Calculated properties

Compound  Symmetry  Functional  Remark  Energy relative to the composition-weighted average of PbS and SnS in their Fm-3m forms [meV/atom]
PbSnS2  P4/mmm  GGA-PBE  doubtful: the cell and its end members may not have kept one structure  7.063